DFT results

compound; symmetry; case; method; remark; result
LaVO4 (lanthanum vanadate); I41/a, No. 88; (001) surface, 5.9 Å thin film; PBEsol; -; electron affinity 3.53 eV
InLa2NSr; P2/m, No. 10; lead substituting for indium (Pb(In)), 1 out of 6; r2SCAN; -; substitution energy -0.77 eV
GeNiPt; P4/nmm, No. 129; neutral nickel vacancy (V(Ni)), 24-site supercell; PBEsol; -; "mean outward shift of the defect site's first shell of neighbours -0.042 Å; largest shift of a host atom 0.092 Å"
LiNbO3-type zinc metagermanate; -; silicon substituting for germanium (Si(Ge)), 1 out of 8; HSE06; -; "calculated widest gap near the Fermi level 3.893 eV; calculated gap between filled and empty levels 3.893 eV"
Br6K2Ru; C2/m, No. 12; neutral potassium vacancy (V(K)), supercell size: 36 atoms, reference: pure elements; PBEsol; -; defect formation energy 3.92 eV
Ca3N6YZr2; -; thin film exposing the (010) face, ~10 Å slab cut parallel to {11-20} of the hexagonal parent structure, with Sr occupying the outermost Ca sites; GAM; -; work function 3.28 eV
In2LaRh(001); Cmcm, No. 63; 7.9 Å thin film; r2SCAN; -; density of states within about 0.2 eV of the Fermi level 0.640 states/eV per atom
CdMg2S2Se(100); Cmc21, No. 36; 18.5 Å thin film; LDA; doubtful: it includes the strain energy of another functional's geometry; surface energy 0.66 J/m2
F6K2NaSc(100); I4/m, No. 87; 8.9 Å thin film; PBEsol; -; ionization energy 6.81 eV
CaLaO6Ti2; R32, No. 155; neutral calcium antisite on the lanthanum site (Ca(La)), 40-site supercell; PBEsol; -; density of states within about 0.4 eV of the Fermi level 0.249 states/eV per atom
Te2Y(100); P4/nmm, No. 129; 15.3 Å thin film; optPBE-vdW; doubtful: it includes the strain energy of another functional's geometry; surface energy 0.46 J/m2
N3NbTiW; P-6, No. 174; -; r2SCAN; -; "lattice constant a 5.000 Å; lattice constant c 2.816 Å"
O5PdTe2; C2/c, No. 15; -; rSCAN; -; "calculated widest gap near the Fermi level 1.134 eV; calculated gap between filled and empty levels 1.134 eV"
Sn2Se3; Pnma; (010) surface, 6.0 Å film; HSE06; doubtful: the cells may differ in a second way, such as a distortion that only some of them made, so their differences needn't come from the stated change; calculated band gap 2.05 eV
Ir7La3Rh2; C2/m, No. 12; -; r2SCAN; -; density of states within about 0.4 eV of the Fermi level 0.822 states/eV per atom
GeSi7TaTi7; Pm, No. 6; neutral silicon vacancy (V(Si)) (site 1 of 7), supercell size: 32 atoms, reference: pure elements; HSE06; doubtful: it includes the strain energy of another functional's geometry; defect formation energy 2.05 eV